First-principles data

Task: estimate the r²SCAN+rVV10 result for a short-circuited stack of SrO-terminated SrRuO3(001) bottom electrode, tetragonal P4mm PbTiO3 (001) film and Ag(001) top electrode (17-cation-plane film with TiO2 terminations, cubic-perovskite SrRuO3 and fcc Ag matched to the film in-plane lattice, sharp interfaces, single domain, P pointing toward the bottom interface, planes counted from the top) (remark: not checked against measurements; the top electrode is strained by up to 5.0%).
Answer: out-of-plane polar cation-anion offset in cation plane 1 0.30 Å, out-of-plane polar cation-anion offset in cation plane 2 0.26 Å, out-of-plane polar cation-anion offset in cation plane 3 0.26 Å, out-of-plane polar cation-anion offset in cation plane 4 0.31 Å, out-of-plane polar cation-anion offset in cation plane 5 0.25 Å and out-of-plane polar cation-anion offset in cation plane 6 0.31 Å